First-principles data

Sb4Te3 [R-3m, No. 166], Ta_Sb center (6-fold site), 1 in 16
functional: HISS
remark: doubtful: the moment doesn't fit the electron count, so bands are partly filled on this k-mesh
calculated gap between the highest occupied and lowest unoccupied levels: 0.000 eV
net μ_spin per cell: 2.5 μ_B
maximum atom-resolved spin moment: 1.552 μ_B

M-YTaO4 [C2/c], Te substituting for Ta, 1 in 4
functional: HISS
calculated gap between the highest occupied and lowest unoccupied levels: 1.848 eV
net μ_spin per cell: 1 μ_B
maximum atom-resolved spin moment: 0.202 μ_B

Y8CGe3Te4 [R-3m, No. 166], Sb_Ge center, 1 in 6
functional: DFT-HSE06
calculated gap between the highest occupied and lowest unoccupied levels: 0.000 eV

NbGaF6 [R-3, No. 148], neutral Vac_Ga center, 32-atom cell
functional: DFT-HSE06
calculated gap between the highest occupied and lowest unoccupied levels: 0.000 eV

Ca2OsInO6 [P21/c, No. 14], neutral F_i center, 40-atom cell
functional: DFT-PBEsol
remark: not the ground state
calculated gap between the highest occupied and lowest unoccupied levels: 0.000 eV

Hf2Zr2S5Se3 [P3m1, No. 156], P_S center (site 5 of 5), 1 in 15
functional: HSE06+D3(BJ)
calculated gap between the highest occupied and lowest unoccupied levels: 0.000 eV

anatase titanium dioxide [I41/amd, No. 141], Au_Ti center, 1 in 10
functional: DFT-HSE06
calculated gap between the highest occupied and lowest unoccupied levels: 1.738 eV
net μ_spin per cell: 1 μ_B
maximum atom-resolved spin moment: 0.425 μ_B

molybdenum oxytrichloride [C2, No. 5], neutral Vac_O center, 30-atom cell
functional: DFT-HSE06
calculated gap between the highest occupied and lowest unoccupied levels: 1.249 eV
net μ_spin per cell: 8 μ_B
maximum atom-resolved spin moment: 1.330 μ_B

AA-stacked graphite (carbon), N_C center, 1 in 36
functional: MS-PBEl
calculated gap between the highest occupied and lowest unoccupied levels: 0.000 eV

KInH [R-3m], neutral Kr interstitial, 24-atom cell
functional: r2SCANh
calculated gap between the highest occupied and lowest unoccupied levels: 0.200 eV

Sc2AlNbO7 [Cm, No. 8], neutral Vac_O center (site 4 of 5), 33-atom cell
functional: DSH
calculated gap between the highest occupied and lowest unoccupied levels: 3.963 eV

In5GaAs2Sb4 [P1, No. 1]
functional: DFT-PBEsol
calculated gap between the highest occupied and lowest unoccupied levels: 0.000 eV

CsNa2Bi [R-3m], neutral Bi vacancy, 32-atom cell
functional: DFT-PBEsol
calculated gap between the highest occupied and lowest unoccupied levels: 0.000 eV

chalcopyrite cadmium germanium arsenide, Ag_Ge center, 1 in 8
functional: DFT-HSE06
calculated gap between the highest occupied and lowest unoccupied levels: 0.000 eV

β-As2Te3 [R-3m], In substituting for Te (3-fold site), 1 in 21
functional: DFT (LDA)
calculated gap between the highest occupied and lowest unoccupied levels: 0.000 eV

CdZn3S2Te2 [R3m], In substituting for Zn (next to 1 S and 3 Te), 1 in 12
functional: DFT-PBEsol
calculated gap between the highest occupied and lowest unoccupied levels: 0.000 eV

copper metasilicate [Pmma, No. 51], Pt_Cu center, 1 in 6
functional: MS1
remark: not the ground state
calculated gap between the highest occupied and lowest unoccupied levels: 1.250 eV

In4GaAlP6 [P3m1, No. 156], As_P center (site 4 of 6), 1 in 18
functional: HSE06@PBE
calculated gap between the highest occupied and lowest unoccupied levels: 1.419 eV

hexagonal InGaO3, B_Ga center, 1 in 6
functional: DSH
calculated gap between the highest occupied and lowest unoccupied levels: 3.684 eV

CuIn2PSe2 [I-4m2, No. 119], Zn_Cu center, 1 in 5
functional: N12
calculated gap between the highest occupied and lowest unoccupied levels: 0.000 eV

MgZn7O8 [I-42m], N substituting for O (next to 4 Zn), 1 in 16
functional: DFT-HSE06
calculated gap between the highest occupied and lowest unoccupied levels: 0.000 eV

In6GaAs5Sb2 [Cm, No. 8], Al_In center (site 1 of 6), 1 in 18
functional: SG4
calculated gap between the highest occupied and lowest unoccupied levels: 0.000 eV

2H-CuAlO2 [P63/mmc], Ti substituting for Al, 1 in 18
functional: DFT-HSE06
calculated gap between the highest occupied and lowest unoccupied levels: 2.339 eV
net μ_spin per cell: 1 μ_B
maximum atom-resolved spin moment: 0.753 μ_B

W2S2SeTe [P3m1, No. 156]
functional: DFT-PBEsol
calculated gap between the highest occupied and lowest unoccupied levels: 0.021 eV

Mg2Hg5Te7 [Cm], In substituting for Hg (site 1 of 5), 1 in 15
functional: DFT-HSE06
calculated gap between the highest occupied and lowest unoccupied levels: 0.000 eV

PdGeS [Pca21], As substituting for Ge, 1 in 8
functional: DFT-PBEsol
calculated gap between the highest occupied and lowest unoccupied levels: 0.000 eV

Sr2ZnS3 [Pnma, No. 62], P_S center (site 2 of 3), 1 in 24
functional: DD-r2SCANH
calculated gap between the highest occupied and lowest unoccupied levels: 1.955 eV
net μ_spin per cell: 1 μ_B
maximum atom-resolved spin moment: 0.441 μ_B

In5Al2As6Sb [Cm, No. 8]
functional: DFT (LDA)
calculated gap between the highest occupied and lowest unoccupied levels: 0.000 eV

lithium barium phosphate [Cc, No. 9], Si_P center, 1 in 6
functional: DD-RSH-CAM
calculated gap between the highest occupied and lowest unoccupied levels: 5.252 eV
net μ_spin per cell: 1 μ_B
maximum atom-resolved spin moment: 0.558 μ_B

CaSn3Se4 [Cmmm]
functional: DFT-PBEsol
calculated gap between the highest occupied and lowest unoccupied levels: 0.000 eV

SrRu2O6 [P-31m, No. 162], Si_O center, 16.7% Si
functional: DFT-HSE06
calculated gap between the highest occupied and lowest unoccupied levels: 0.000 eV

enargite-type copper selenophosphate, Cd_Cu center (site 1 of 2), 1 in 12
functional: DFT-HSE06
calculated gap between the highest occupied and lowest unoccupied levels: 0.000 eV